r2SCAN with spin–orbit coupling run on Bi2OS2 in Cmc21, electrons (remark: The undoped crystal's own electrons and holes change the coefficient by 10 μV/K or more up to 10¹⁸ per cm³ at 900 K, and the second set's often at heavier doping and lower temperature too. Those values hang on the gap, and on giving electrons and holes the same relaxation time. r2SCAN usually makes a gap too narrow. HSE06 gives these bands a gap of 1.29 eV) finished: thermoelectric power (TEP) at 900 K with doping of 1e+18 per cubic centimetre = -532 μV/K, thermoelectric power (TEP) at 900 K with doping of 1e+19 per cubic centimetre = -359 μV/K, thermoelectric power (TEP) at 900 K with doping of 1e+20 per cubic centimetre = -192 μV/K, thermoelectric power (TEP) at 900 K with doping of 1e+21 per cubic centimetre = -110 μV/K